DFT results

Crystal & Symmetry & Theory & Remark & Result \\
\hline
Sr3Zn2In2 & C2/m & r2SCAN meta-GGA & - & elastic constant (C44) 28.8 GPa; elastic constant (C55) 17.4 GPa; elastic constant (C66) 12.8 GPa; elastic constant (C15) 6.9 GPa; elastic constant (C25) -3.8 GPa; elastic constant (C35) 5.9 GPa \\
PrAuAl & Pnma & r2SCAN meta-GGA & - & elastic constant (C44) 53.6 GPa; elastic constant (C55) 33.2 GPa; elastic constant (C66) 31.5 GPa \\
C9H12OS5 & P-1 & r²SCAN+rVV10 & - & elastic constant (C44) 9.1 GPa; elastic constant (C55) 8.7 GPa; elastic constant (C66) 7.4 GPa; elastic constant (C14) -0.8 GPa; elastic constant (C15) -3.5 GPa; elastic constant (C16) 3.0 GPa \\
CaY2AlN & P4/mmm & r2SCAN meta-GGA & - & elastic constant (C11) 171 GPa; elastic constant (C12) 51.1 GPa; elastic constant (C13) 34.7 GPa; elastic constant (C33) 150 GPa; elastic constant (C44) 63.7 GPa; elastic constant (C66) 77.3 GPa \\
Y5Pt4 & Pnma & r2SCAN meta-GGA & - & elastic constant (C11) 104 GPa; elastic constant (C12) 81.9 GPa; elastic constant (C13) 82.1 GPa; elastic constant (C22) 114 GPa; elastic constant (C23) 91.2 GPa; elastic constant (C33) 119 GPa \\
Ag3In2GaSe6 & #5 & r²SCAN+rVV10 & - & elastic constant (C11) 80.6 GPa; elastic constant (C12) 48.9 GPa; elastic constant (C13) 38.6 GPa; elastic constant (C22) 60.8 GPa; elastic constant (C23) 49.6 GPa; elastic constant (C33) 81.7 GPa \\
SbP2O7 & #14 & r2SCAN meta-GGA & - & elastic constant (C44) 25.7 GPa; elastic constant (C55) 35.6 GPa; elastic constant (C66) 31.9 GPa; elastic constant (C15) 15.3 GPa; elastic constant (C25) 2.5 GPa; elastic constant (C35) -6.2 GPa \\
α-Sr2VO4 & #139 & r²SCAN+U & - & elastic constant (C11) 235 GPa; elastic constant (C12) 61.4 GPa; elastic constant (C13) 79.7 GPa; elastic constant (C33) 251 GPa; elastic constant (C44) 61.0 GPa; elastic constant (C66) 81.9 GPa \\
Ba2RhIn2 & #12 & r2SCAN meta-GGA & - & elastic constant (C46) -0.7 GPa \\
Y6PS5 & C2/m & r2SCAN meta-GGA & - & elastic constant (C11) 163 GPa; elastic constant (C12) 51.8 GPa; elastic constant (C13) 71.5 GPa; elastic constant (C22) 161 GPa; elastic constant (C23) 72.2 GPa; elastic constant (C33) 139 GPa \\
YCr2B6 & #71 & r2SCAN meta-GGA & - & elastic constant (C44) 212 GPa; elastic constant (C55) 207 GPa; elastic constant (C66) 207 GPa \\
CuC10N4H4S4Cl2 & #2 & r²SCAN+rVV10 & - & elastic constant (C11) 21.3 GPa; elastic constant (C12) 11.0 GPa; elastic constant (C13) 15.1 GPa; elastic constant (C22) 38.0 GPa; elastic constant (C23) 15.6 GPa; elastic constant (C33) 62.9 GPa \\
CeMnNi4 & #216 & r2SCAN meta-GGA & - & elastic constant (C11) 212 GPa; elastic constant (C12) 114 GPa; elastic constant (C44) 75.3 GPa \\
Ti2MoAl & P4/mmm & r2SCAN meta-GGA & - & elastic constant (C11) 243 GPa; elastic constant (C12) 109 GPa; elastic constant (C13) 96.8 GPa; elastic constant (C33) 215 GPa; elastic constant (C44) 54.8 GPa; elastic constant (C66) 78.1 GPa \\
BaHfGeO5 & #15 & r2SCAN meta-GGA & elastically unstable & elastic constant (C44) -22.4 GPa; elastic constant (C55) 78.4 GPa; elastic constant (C66) 46.1 GPa; elastic constant (C15) 49.6 GPa; elastic constant (C25) 5.5 GPa; elastic constant (C35) -22.4 GPa \\
Zr3Zn11 & #71 & r2SCAN meta-GGA & - & elastic constant (C11) 186 GPa; elastic constant (C12) 106 GPa; elastic constant (C13) 60.0 GPa; elastic constant (C22) 127 GPa; elastic constant (C23) 97.9 GPa; elastic constant (C33) 180 GPa \\
Y4C2BiS & #187 & r2SCAN meta-GGA & - & elastic constant (C11) 180 GPa; elastic constant (C12) 57.8 GPa; elastic constant (C13) 49.7 GPa; elastic constant (C33) 182 GPa; elastic constant (C44) 53.0 GPa \\
Au3Zn8 & C2/m & r2SCAN meta-GGA & - & elastic constant (C46) 3.4 GPa \\
NiSc7I12 & #148 & r²SCAN+rVV10 & - & elastic constant (C15) 0.8 GPa \\
BaSrMnSe3 & #62 & r²SCAN+rVV10 & - & elastic constant (C11) 73.5 GPa; elastic constant (C12) 30.5 GPa; elastic constant (C13) 30.9 GPa; elastic constant (C22) 77.6 GPa; elastic constant (C23) 23.4 GPa; elastic constant (C33) 77.0 GPa \\
TiZnAl2 & #123 & r2SCAN meta-GGA & - & elastic constant (C11) 231 GPa; elastic constant (C12) 65.8 GPa; elastic constant (C13) 57.9 GPa; elastic constant (C33) 226 GPa; elastic constant (C44) 90.3 GPa; elastic constant (C66) 101 GPa \\
layered LiNbO2 & - & r2SCAN meta-GGA & - & elastic constant (C11) 451 GPa; elastic constant (C12) 123 GPa; elastic constant (C13) 41.8 GPa; elastic constant (C33) 263 GPa; elastic constant (C44) 64.6 GPa \\
Sc6Mg5Ag & #65 & r2SCAN meta-GGA & - & elastic constant (C44) 55.7 GPa; elastic constant (C55) 56.7 GPa; elastic constant (C66) 15.2 GPa \\
Ge2Se3S & #8 & r²SCAN+rVV10 & elastically unstable & elastic constant (C11) 24.2 GPa; elastic constant (C12) 4.0 GPa; elastic constant (C13) 0.9 GPa; elastic constant (C22) 110 GPa; elastic constant (C23) 0.3 GPa; elastic constant (C33) 23.5 GPa \\
C12H2AgBr2N4 & P-1 & r²SCAN+rVV10 & - & elastic constant (C11) 22.9 GPa; elastic constant (C12) 10.1 GPa; elastic constant (C13) 7.8 GPa; elastic constant (C22) 52.8 GPa; elastic constant (C23) 23.8 GPa; elastic constant (C33) 50.2 GPa \\
La2ZnTi3O10 & #119 & r2SCAN meta-GGA & - & elastic constant (C11) 337 GPa; elastic constant (C12) 97.1 GPa; elastic constant (C13) 115 GPa; elastic constant (C33) 147 GPa; elastic constant (C44) 65.8 GPa; elastic constant (C66) 100 GPa \\
CsWO2F3 & Imma & r2SCAN meta-GGA & - & elastic constant (C11) 58.1 GPa; elastic constant (C12) 14.2 GPa; elastic constant (C13) 17.7 GPa; elastic constant (C22) 40.0 GPa; elastic constant (C23) 9.4 GPa; elastic constant (C33) 34.4 GPa \\
Mg5Ir & #12 & r2SCAN meta-GGA & - & elastic constant (C44) 58.5 GPa; elastic constant (C55) 37.7 GPa; elastic constant (C66) 57.1 GPa; elastic constant (C15) -14.4 GPa; elastic constant (C25) -8.9 GPa; elastic constant (C35) 28.2 GPa \\
Ba8Ca2Mg & #12 & r2SCAN meta-GGA & - & elastic constant (C11) 19.5 GPa; elastic constant (C12) 2.9 GPa; elastic constant (C13) 7.3 GPa; elastic constant (C22) 23.8 GPa; elastic constant (C23) 5.2 GPa; elastic constant (C33) 17.5 GPa \\
Sc4GeSbTe2 & #10 & r2SCAN meta-GGA & - & elastic constant (C44) 54.5 GPa; elastic constant (C55) 52.3 GPa; elastic constant (C66) 44.9 GPa; elastic constant (C15) -13.1 GPa; elastic constant (C25) 14.4 GPa; elastic constant (C35) 0.2 GPa \\
NaAlH3BP2O10 & C2/c & r2SCAN meta-GGA & - & elastic constant (C11) 133 GPa; elastic constant (C12) 25.7 GPa; elastic constant (C13) 25.5 GPa; elastic constant (C22) 136 GPa; elastic constant (C23) 73.7 GPa; elastic constant (C33) 173 GPa \\
AuInAs2 & C2/m & r2SCAN meta-GGA & - & elastic constant (C44) 31.9 GPa; elastic constant (C55) 25.9 GPa; elastic constant (C66) 31.4 GPa; elastic constant (C15) 17.4 GPa; elastic constant (C25) -12.5 GPa; elastic constant (C35) 1.3 GPa \\